compound & system & method & exciton binding energy (lowest direct state) [eV] & lowest bright exciton energy [eV] & index of refraction at 589 nm (excitons included) \\
\hline
double perovskite strontium yttrium tantalate & pressure: 12 GPa & HSE06+BSE & 0.707 & 5.117 & 2.115 \\